DFT results

When [Ni(CO₃)(H₂O)₄] (solvent: water) (distorted octahedral, triplet, ligand bound by 2 O; ligand, in any protonation state: carbonate) is calculated with B3LYP-D4/C-PCM with no outer waters, the bond length between Ni and the ligand O atom is 2.058 Å, the shortest nickel–water bond length is 2.107 Å and the longest Ni–O(aqua) distance is 2.120 Å.
We ran scalar-relativistic CCSD(T) on an isolated neutral B–Ir atom pair (lowest electronic state found, relative to the separate atoms) (remark: not checked against measurements; lacks spin-orbit coupling, which matters here) and found that its interatomic potential energy U(r) at r = 0.7 Å is 192.7 eV, its interatomic potential energy U(r) at r = 0.8 Å is 112.7 eV, its interatomic potential energy U(r) at r = 0.9 Å is 64.99 eV, its interatomic potential energy U(r) at r = 1 Å is 35.97 eV, its interatomic potential energy U(r) at r = 1.1 Å is 18.79 eV and its interatomic potential energy U(r) at r = 1.2 Å is 8.468 eV.
We ran transition-state theory on HSE06-D3(BJ)//r2SCAN+rVV10 on the reaction [C2H2N3]* + HfCl4 → Cl* + [C2H2N3]HfCl3 at a full inhibitor layer of 1,2,4-triazole (bound by triazole + OH* → C2H2N3* + H2O; 3.4 per nm²) on amorphous SiO₂ with 4.1 OH/nm² (1.45 nm² cell, gas at 10 Pa) (remark: not checked against measurements; an unconfirmed saddle; one patch of a glass that a learned potential made; the slab has a lower form; with estimated vibrations) and found that its Arrhenius activation energy for reaction from the adsorbed state (250 °C) is 1.84 eV, its log10(k/s⁻¹) from the adsorbed state at 250 °C is -4.6, its log10 k_r (reverse reaction, k_r in s⁻¹) at 250 °C is 2.8 and its log10 of the reactive uptake coefficient at 250 °C is -7.6.
When the reaction C2H5* → CH3CH* + H* on Rh(111) is calculated with r2SCAN+rVV10//rev-vdW-DF2 (remark: not checked against measurements; the slab's lower magnetic state isn't used), the reaction energy relative to isolated adsorbed species, without coadsorbate interactions is -0.46 eV.
When face-centered cubic metallic lithium ((111) top surface, current in that plane and perpendicular to [10-1], single crystal with fully diffuse surfaces) is calculated with r2SCAN + a Boltzmann size-effect model, the electrical resistivity as a 5 nm thin film at 295 K is 18.1 μΩ·cm, the electrical resistivity as a 10 nm thin film at 295 K is 13.7 μΩ·cm and the electrical resistivity as a 20 nm thin film at 295 K is 11.2 μΩ·cm.
We ran HSE06 ΔSCF on r2SCAN geometries on the Auᵢ defect in alpha-aluminium oxide (space group R-3c) (charge +1, atom: O with 3 Al at 1.77 to 1.87 Å, 1 Au at 2.03 Å and 1 O at 2.29 Å, 2.0 Å from the defect) (remark: such values missed their lab check) and found that its O 1s core-level shift (CLS) referenced to the ideal bulk crystal is -0.40 eV.
We ran LC-ωPBE-D3(BJ)/SMD//B3LYP-D4 on the aqueous cleavage of the Si-H bond of Si(SiH3)(PH2)(OH)-H (a cluster model of silicon with phosphorus) by HF (3 further explicit waters, etchant at 1 mol/L, associative path) (remark: this method missed its lab check; the change with temperature is unreliable) and found that its log10 of the per-bond transition state theory rate in s⁻¹ at 80 °C in 1 M etchant is 1.4.
When a vacuum-separated ZrO₂ (101) slab containing 10 cation planes and constructed from the tetragonal structure (space group P42/nmc) (indexed on a 3.6 × 3.6 × 5.2 Å cell, bare) is calculated with one-shot HSE06 on r2SCAN+rVV10 orbitals and geometries (remark: not checked against measurements; the k-mesh can miss a band edge), the bulk-referenced electron affinity (average of the two surfaces) is 2.48 eV.
We ran ωB97M-V//ωB97X-D3(BJ) on gas-phase dissociative attachment (e + TaF₄(NH₂) → NH₂⁻ + TaF₄) (remark: not checked against measurements) and found that its thermochemical onset at 0 K is 3.54 eV.
When the gas-phase dissociation IrCp(CO)(PF3) → IrCp(CO) + PF3 is calculated with B2GP-PLYP-D3(BJ)//ωB97X-D3(BJ) (remark: not checked against measurements; a ground state's spin is unsure), the bond dissociation energy (BDE) at 0 K is 3.29 eV.
When polar orthorhombic (Pca21) ZrO₂ with Y on 3.12% of the cation sites and Ta on 3.12% of the cation sites (stress-free, one quasi-random Zr30YTaO64 cell, uniform polarization reversal through the tetragonal structure) is calculated with LDA (remark: the same calculation in r2SCAN+rVV10 missed its lab check; real films switch at far lower fields), the E_c (intrinsic, max. path slope, forward) is 10.6 MV/cm and the backward-switching intrinsic E_c, from the steepest gradient of the energy–polarization path is 10.8 MV/cm.
When the reaction N-H* + WCl5 → N-WCl4* + HCl at a full inhibitor layer of acetylacetone (enol) (bound by Hacac + NH2* → C5H7O2* + NH3; 3.4 per nm²), less one molecule per cell, on a-Si₃N₄ surface bearing 4.3 NH₂ groups and 4.3 NH groups per nm² (1.16 nm² cell, gas at 10 Pa) is calculated with transition-state theory on HSE06-D3(BJ)//r2SCAN+rVV10 (remark: not checked against measurements; from a constrained structure, not a true saddle; its edge-sharing tetrahedra may be unusually reactive; one patch of a glass that a learned potential made; the slab has a lower form; the true top may be higher; with estimated vibrations), the Arrhenius activation energy for reaction from the adsorbed state (400 °C) is 1.92 eV, the log10(k/s⁻¹) from the adsorbed state at 400 °C is -1.1 and the log10 of the reactive uptake coefficient at 400 °C is -7.7.
When gaseous MoCpH (name: (cyclopentadienyl)hydridomolybdenum) is calculated with ωB97M-V//ωB97X-D3(BJ) (remark: a ground state's spin is unsure), the GS spin multiplicity is 3.
We ran r²SCAN on an In atom (bonded to 5 O; 3.88 Å from the defect) at interstitial H (charge -1; as H on metal; nearest metals Zn at 1.7 Å, Ga at 1.7 Å, Zn at 2.3 Å, Zn at 2.7 Å and Ga at 3.1 Å) in amorphous mixed oxide of indium, gallium and zinc in the atomic proportions 4:1:1 (remark: such values missed their lab check, which had only other elements; a learned potential made the glass; usually not the lowest form at this charge; the sign means little, as η is near 1) and found that its C_Q(¹¹⁵In) is 48 MHz and its electric field gradient asymmetry parameter is 0.91.
When the reaction SiH(NMe2)3 → Si(NMe2)3* + H* (SiH(NMe2)3 = tris(dimethylamino)silane) at a full inhibitor layer of aniline (bound by aniline → C6H6N* + ½ H2; 1.9 per nm²) on bare Ru(0001) (1.57 nm² cell, gas at 10 Pa) is calculated with transition-state theory on rev-vdW-DF2//r2SCAN+rVV10 (remark: not checked against measurements; from a constrained structure, not a true saddle; with estimated vibrations), the Arrhenius activation energy for reaction from the adsorbed state (250 °C) is 0.30 eV, the log10(k/s⁻¹) from the adsorbed state at 250 °C is 7.5, the log10 k_r (reverse reaction, k_r in s⁻¹) at 250 °C is 9.3 and the log10 of the reactive uptake coefficient at 250 °C is -4.3.
When a (111) slab of nickel disilicide (space group Fm-3m) (outer planes as cut: Si/Si/Ni/Si at depths of 0.0/1.6/2.4/3.1 Å) is calculated with RPBE//rev-vdW-DF2 (remark: not checked against measurements), the γ_surf (at mid-range chemical potentials) is 1.23 J m-2.